DFT-r2SCAN predicts that Al4NAs3 (space group Amm2) (at 8 GPa) has a longest distance from Al to its first shell of neighbours of 2.309 Å and a change in volume of -7.527 %.

HSE06+D3 predicts that C13H12N2O2 (space group P-1, no. 2) ((001) biaxial strain, ε = +2.4%) has a calculated smallest direct gap of 3.735 eV, a hole mass (harmonic mean over directions) of 4.878 m_e, an energy relative to the unstrained cell of -0.186 meV/atom and a mean in-plane stress, positive in tension of 0.254 GPa.

DFT-PBEsol gives Al4BPAs4 (space group Imm2, no. 44) a mean electron effective mass of 0.33 electron masses.

DFT-r2SCAN gives Ga3AlNAs3 (space group P3m1, no. 156) a density of states within about 0.2 eV of the Fermi level of 0.059 states/eV per atom.

PBEsol+DMFT gives Li2MnSnSe4 (space group I-4, no. 82) ((110) biaxial strain, ε = -1.5%) a largest lasting moment of a d shell in the paramagnet of 4.786 μB and a largest instantaneous moment of a d shell of 4.809 μB.

PET-OMAD-S (machine-learned potential) gives Pb3CdTe4 (space group R-3m, no. 166) a bulk modulus of 43 GPa.

HSEsol gives HfTi7O16 (space group P1) a calculated smallest direct gap of 3.859 eV.

HSE06+D3 predicts that Al2SeSCl2 (space group Pm, no. 6) (+2.4% [010] uniaxial strain) has a longest distance from S to its first shell of neighbours of 2.332 Å and a mean transverse strain of -0.531 %.